First-principles data

GaN in the wurtzite structure, ε = +3% (biaxial), (0001) film, collective wurtzite-to-wurtzite inversion via the layered-hexagonal geometry; r2SCAN meta-GGA; half of the polarisation reversal 2P_s along the c-axis 122.9 μC/cm²
MgO (space group Fm-3m), Al on Mg's site, charge +1, no free-carrier scattering, 1e20 defects/cm³; HSE06 (partly with r²SCAN force constants) + T-matrix and Boltzmann transport (remark: the same calculation in r2SCAN missed its lab check on dopants that give free carriers; the defect's scattering is probably a little low); average rate of phonon scattering by defects at 2 THz 0.072 ns⁻¹; average rate of phonon scattering by defects at 3 THz 0.36 ns⁻¹; average rate of phonon scattering by defects at 4 THz 1.2 ns⁻¹; average rate of phonon scattering by defects at 6 THz 16 ns⁻¹; average rate of phonon scattering by defects at 8 THz 69 ns⁻¹; average rate of phonon scattering by defects at 12 THz 69 ns⁻¹